| compound | system | method | remark | O K-edge onset energy (σ = 0.25 Mb) [eV] | O K-edge absorption centroid position in the 528–548 eV window [eV] | O K-edge XAS peak position (1st of 4 peaks) [eV] | O K-edge NEXAFS peak energy (2nd peak out of 4) [eV] | energy position of peak 3 of 4 in the O K-edge absorption spectrum [eV] | energy of the 4th of 4 peaks in the oxygen K-edge X-ray absorption spectrum [eV] |
|---|---|---|---|---|---|---|---|---|---|
| amorphous multicomponent oxide with In, Ga and Zn cations in a mole ratio of 4:1:1 | O atom (neighbours Ga at 1.88 Å (which has 4 O), Zn at 1.98 Å (4 O), In at 2.12 Å (6 O)), quenched structure 7, no defects, broadening of 1 eV, energy axis shifted so the ZnO peak matches experiment | r2SCAN with half a core hole | such values missed their lab check; a learned potential made the glass | 531.93 | 538.71 | 534.6 | 537.3 | 543.6 | 546.5 |